Simulation summary

| Crystal | Symmetry | Case | Functional | Remark | net unpaired spin inside the atomic Voronoi polyhedron [electrons] |
|---|---|---|---|---|---|
| 4H-SiC | P63mc | Ca on Si's site, 4H polytype, charge 0, spin 1, on the quasi-cubic site of Si, about Cs symmetry, nucleus: C with 4 Si at 1.87 to 1.90 Å, 2.76 Å from the atom with the most spin, mean of 2 alike | r²SCAN on HSE06 geometries | - | 0.060 |
| monoclinic hafnia | - | Lu–Si complex (Lu_Hf–Si_Hf), charge 0, spin 1/2, about C1 symmetry, nucleus: Hf with 7 O at 2.02 to 2.32 Å, 2.11 Å from the atom with the most spin | r²SCAN on HSE06 geometries | a lower, rearranged state exists | -0.002 |